Simulation summary

Crystal  Case  Theory  Remark  Result
a-SiO<sub>2</sub> with a surface OH coverage of 4.1 per nm²  reaction O-[C3H9Si]* + RuCp2 → O-Ru(C5H5)* + [C3H9Si]C5H5 (RuCp2 = bis(cyclopentadienyl)ruthenium) at a full inhibitor layer of (dimethylamino)trimethylsilane (bound by SiMe3(NMe2) + H* → SiC3H9* + C2H7N; 2.8 per nm²), 1.45 nm² supercell, gas pressure 10 Pa  transition-state theory on ωB97M-V//r2SCAN+rVV10  not checked against measurements; a higher saddle may lie on the way; one patch of a glass that a learned potential made; the slab has a lower form; with estimated vibrations  log10 of the rate constant of the reaction from the adsorbed state in s⁻¹ (250 °C) -28.8
amorphous HfO2 with 6.7 OH per nm²  reaction O-H* + Hf(MeCp)2Me(OMe) → O-Hf(MeCp)2(OMe)* + CH4 (Hf(MeCp)2Me(OMe) = methoxo(methyl)bis(methylcyclopentadienyl)hafnium) at a full inhibitor layer of butanethiol (bound by BuSH + OH* → C4H9S* + H2O; 3.3 per nm²), less one molecule per cell,, 1.19 nm² cell, gas at 10 Pa  transition-state theory on HSE06-D3(BJ)//r2SCAN+rVV10  not checked against measurements; one patch of a glass that a learned potential made; with estimated vibrations  log10 of the rate constant of the reaction from the adsorbed state in s⁻¹ (250 °C) 4.6
amorphous Si<sub>3</sub>N<sub>4</sub> film surface with NH<sub>2</sub> and NH site densities of 4.3 and 4.3 nm⁻², respectively  reaction [C2H3O2]* + HfI4 → I* + [C2H3O2]HfI3 at a full inhibitor layer of acetic acid (bound by AcOH + NH2* → C2H3O2* + NH3; 4.3 per nm²), less one molecule per cell,, 1.16 nm² supercell, gas pressure 10 Pa  transition-state theory on HSE06-D3(BJ)//r2SCAN+rVV10  not checked against measurements; its edge-sharing tetrahedra may be unusually reactive; one patch of a glass that a learned potential made; the slab has a lower form; with estimated vibrations  log10 of the rate constant of the reaction from the adsorbed state in s⁻¹ (250 °C) -14.0
a-Al<sub>2</sub>O<sub>3</sub> with a surface OH coverage of 7.2 per nm²  reaction O-H* + WCl5 → O-WCl4* + HCl at a full inhibitor layer of bis(dimethylamino)dimethylsilane (bound by SiMe2(NMe2)2 + H* → SiC4H12N* + C2H7N; 1.8 per nm²), 1.11 nm² supercell, gas pressure 10 Pa  transition-state theory on optB88-vdW//r2SCAN+rVV10  not checked against measurements; from a constrained structure, not a true saddle; one patch of a glass that a learned potential made; the slab has a lower form; the top may be a constrained point on the way into the layer; with estimated vibrations  log10 of the rate constant of the reaction from the adsorbed state in s⁻¹ (400 °C) 9.0
clean (110) facet of W  reaction Ru(tmm)(CO)3 → C7H5O3Ru* + H* (by C-H scission; Ru(tmm)(CO)3 = tricarbonyl(trimethylenemethane)ruthenium) at a full inhibitor layer of acetylacetone (enol) (bound by Hacac → C5H7O2* + ½ H2; 2.7 per nm²), 1.48 nm² supercell, gas pressure 10 Pa  transition-state theory on rev-vdW-DF2//r2SCAN+rVV10  not checked against measurements; from a constrained structure, not a true saddle; the top may be a constrained point on the way into the layer; with estimated vibrations  log10 of the rate constant of the reaction from the adsorbed state in s⁻¹ (250 °C) -14.9